| Compound | Functional | Result |
|---|---|---|
| P63/mmc CaIn2P2(10-10) on P-4m2 InGaAs2(100) [zincblende (110)] | r2SCAN+rVV10 | ideal work of separation 0.75 J/m²; closest atomic contact across the interface 2.54 Å; dipole potential step across the interface -0.88 eV |
| fcc Pt(100) deposited on tetragonal ScVO₄(101) | r2SCAN+rVV10 | closest atomic contact across the interface 2.15 Å; dipole potential step across the interface 1.46 eV |